Crystal & Symmetry & Case & lab value & Theory & Result \\
\hline
Ag1 Au3 Ga4 Y2 & P$\bar{4}$m2, #115 & - & - & SOGGA & density of states within about 0.4 eV of the Fermi level 0.464 states/eV per atom \\
gallium antimonide(001) slab & P4$_2$/mnm, #136 & d$_{slab}$ = 4.3 Å & bulk GaSb (sphalerite, F-43m): band gap 0.68 eV (298 K) & HSE06 hybrid DFT & calculated smallest direct gap 2.006 eV \\